Computed values

formula; space group; functional; bulk modulus [GPa]
B2 N4 Sc3; Immm, #71; DFT (r2SCAN); 192
Na4O(O2); C2/m; DFT-PBE; 44
Al1 B8 Nb2 V1; P6/mmm, #191; DFT (r2SCAN); 258
AuSbTe; C2/c; r²SCAN+rVV10; 38